DFT results

formula	space group	functional	average Bader charge of Tl [e]	average Bader charge of Hg [e]	average Bader charge of Te [e]
Tl2Hg3Te4	C2/c	r2SCAN+rVV10	0.46	0.12	-0.32